First-principles data

AlN [P63mc] (wurtzite structure, in shear on (11-22) along [-1-123], other stresses relaxed) was studied in r²SCAN, where its strain energy (at 1.4% shear strain) equals 0.9 meV/atom, its strain energy (at 3.5% shear strain) equals 5.6 meV/atom, its strain energy (at 7% shear strain) equals 22.4 meV/atom, its strain energy (at 10.5% shear strain) equals 49.7 meV/atom, its strain energy (at 14% shear strain) equals 86.2 meV/atom and its strain energy (at 17.5% shear strain) equals 130.2 meV/atom. Within r²SCAN, an ordered alloy with Ga substituting for 1 of 16 Si atoms in Si [Fd-3m, No. 227] (neutral Si15Ga cell of symmetry F-43m, in tension along [111], other stresses relaxed) is found to have a strain energy (at 15% tensile strain) of 196.6 meV/atom, a strain energy (at 17.5% tensile strain) of 258.1 meV/atom, a strain energy (at 20% tensile strain) of 321.3 meV/atom and a strain energy (at 22.5% tensile strain) of 383.6 meV/atom. Within r²SCAN, hexagonal TaN [P-6m2, No. 187] (WC-type structure, in shear on (10-11) along [-12-10], other stresses relaxed) is found to have a strain energy (at 1.4% shear strain) of 1.6 meV/atom, a strain energy (at 3.5% shear strain) of 9.8 meV/atom, a strain energy (at 7% shear strain) of 39.4 meV/atom, a strain energy (at 10.5% shear strain) of 87.2 meV/atom, a strain energy (at 14% shear strain) of 149.6 meV/atom and a strain energy (at 17.5% shear strain) of 220.5 meV/atom. Within r²SCAN, rhombohedral LiTaO3 [R3c, No. 161] (LiNbO3-type structure, in uniaxial strain normal to (10-10), lateral lattice held) is found to have a strain energy (at 1.2% tensile strain) of 0.9 meV/atom, a strain energy (at 3% tensile strain) of 6.2 meV/atom, a strain energy (at 6% tensile strain) of 23.5 meV/atom, a strain energy (at 7.5% tensile strain) of 35.2 meV/atom, a strain energy (at 8.1% tensile strain) of 40.0 meV/atom and a strain energy (at 8.6% tensile strain) of 44.9 meV/atom.